Simulation summary

* cubic Ti-Cr-Ir-Zn compound TiCrIrZn (F-43m): PBEsol near-Fermi-level density of states (DOS, window half-width ≈ 0.2 eV) 0.263 states/eV per atom, Fermi velocity averaged over the Fermi surface 2.259 10⁵ m/s, spin polarization near EF -68.83 %, Voigt–Reuss–Hill shear modulus 92.58 GPa, Young's modulus (Voigt–Reuss–Hill average) 239.9 GPa, elastic constant C11 268.2 GPa
* CoPt2Cu (P4/mmm): SevenNet-0 (machine-learned potential) minimum optical phonon frequency ω_min at the Γ point (imaginary modes negative) 59.71 cm^-1
* orthorhombic Ni-Ag-In compound Ni2Ag6In (Immm): LDA (remark: doubtful: it includes the strain energy of another functional's geometry) heat of formation 0.14 eV atom⁻¹
* MgMnCoPt (F-43m): HSE06 (remark: without LO-TO splitting) highest phonon wavenumber at q = 0 (without LO–TO splitting) 288 cm^-1
* Ti2NbAl (P4/mmm): RPA@r2SCAN heat of formation -0.21 eV atom⁻¹
* trigonal Hf4ZrS6Se4 (P3m1), P = 0.5 GPa: HLE16 electron effective mass m* 0.75 m₀
* orthorhombic tantalum molybdenum oxide Ta2MoO8 (Cmm2): r²SCAN (remark: doubtful) electron effective mass m* 2.77 m₀
* NbPd6Cu (Amm2), +3% biaxial strain in the (010) plane: r²SCAN near-Fermi-level density of states (DOS, window half-width ≈ 0.4 eV) 0.695 states/eV per atom, E_strained − E_unstrained 24.85 meV/atom, average of the two in-plane principal stresses (tension taken as positive) 8.583 GPa
* D022 VPt3 (I4/mmm): PBEsol speed of sound (longitudinal, polycrystalline) 4.926 km/s, transverse elastic wave velocity in the polycrystal 2.604 km/s, Debye temperature from elastic constants 356.2 K
* tetragonal Lu-Cu-Al compound LuCu4Al8 (I4/mmm): r2SCAN-L (remark: doubtful: it includes the strain energy of another functional's geometry) heat of formation -0.30 eV atom⁻¹
* hexagonal Ti-Sn compound Ti2Sn (P6_3/mmc), +2.4% shear deformation between [1-100] and [0001]: r2SCAN+SOC (remark: doubtful: the average over energy may be far from the value at the Fermi level itself, and can even change the other way) near-Fermi-level density of states (DOS, window half-width ≈ 0.2 eV) 0.479 states/eV per atom
* rhombohedral Ti-Pt-Al compound TiPt2Al4 (R-3m): r²SCAN V/N 15.7 A^3/atom
* rhombohedral yttrium tungsten sulfide Y6WS12 (R-3): TASK (remark: doubtful) electron effective mass m* 1.08 m₀
* rhombohedral CsICl6 (R-3), biaxial ε∥ = -1.5%, (0001) plane: HSE06 computed Eg 3.34 eV
* rhombohedral lead silicide Pb3Si13 (R3m), +3% [0001] uniaxial strain, lateral dimensions fixed: MS0 computed Eg 0.00 eV
* C52H32N6 (P-1), at 1.5 GPa: HSE06+D3 computed direct gap Eg,dir 2.302 eV
* orthorhombic lithium tantalum bismuth oxide Li6TaBiO8 (Fmm2), uniaxially strained by -2% along [010]: PBEsol E_strained − E_unstrained 1.744 meV/atom, uniaxial stress (+ tensile, − compressive) -2.905 GPa
* tetragonal gold silicide Au4Si (I4/m): PBEsol V/N 16.7 A^3/atom
* SrAl2ZrO6 (R32), on the lattice of BaAl2ZrO6: PBE0-1/3 computed Eg 6.49 eV
* SbAlPAs (R3m): HSEsol computed Eg 0.00 eV
* C10H2I2O2S2 (P21/c): r2SCAN+D3(BJ) minimum optical phonon frequency ω_min at the Γ point (imaginary modes negative) 12.24 cm^-1
* hexagonal Mn3S2Te (P6_3mc), cell parameters taken from Mg3S2Te: GAM computed Eg 0.21 eV
* orthorhombic CsRbLi2SSe (Amm2): r²SCAN electron effective mass m* 0.37 m₀
* tetragonal Rb5RhSeO2 (P4/mmm): BEEF-vdW total magnetic moment per atom 0.22 μB per atom